Formula, Symmetry, System, Theory, Remark, Result
Al3AsSb2, Imm2, -2% biaxial strain in the (001) plane, PBE, doubtful, ε_s 12.9
layered perovskite Sr2MoO4, I4/mmm, -1.5% biaxial strain in the (001) plane, PBEsol, -, volume 13.5 Å³ per atom
MgZn3O4, Cm, -2.4% biaxial strain in the (100) plane, MACE-MPA-0 (machine-learned potential), -, volume 12.0 Å³ per atom
gold(I) iodide (AuI), P4₂/ncm, -, PBE+D3(BJ), -, electron effective mass m* 0.50 m0